Mo(110)/wz-ZnO(0001)/Mo(110) heterostructure under short-circuit conditions, 8 cation planes, bcc Mo electrodes strained to the film, single domain by r2SCAN+rVV10 (remark: not checked against measurements; an interface reacted) => out-of-plane strain ε_zz in the middle of the film (vs. bulk at the same in-plane lattice constants) 0.1 %
a shorted capacitor of polar (Pca21) Hf0.5Zr0.5O2 (001) between W(110) electrodes, 8 cation planes thick, ordered alloy, bcc W strained to fit the film, abrupt single-domain model, polarization counted from cubic fluorite, with Ti in place of the metal of the electrode's first plane at its top interface, polarized toward the top interface by r2SCAN+rVV10 (remark: not checked against measurements) => out-of-plane strain ε_zz in the middle of the film (vs. bulk at the same in-plane lattice constants) 0.3 %, average out-of-plane polar cation–anion displacement in the bulk 0.29 Å